First-principles data

Calculations on PdGeO₂ (R-3m, #166) (+2.4% biaxial strain in the (0001) plane) with PW91 yield a near-Fermi-level density of states (DOS, window half-width ≈ 0.2 eV) of 0.582 states/eV per atom and a mean carrier speed at the Fermi energy of 2.778 10⁵ m/s.
With PBE, we obtain for TiVS4 (P-3m1) a near-Fermi-level density of states (DOS, window half-width ≈ 0.2 eV) of 0.361 states/eV per atom, a spin polarization around the Fermi energy of 8.21 % and a maximum spin magnetic moment on a single atom of 0.916 μ_B.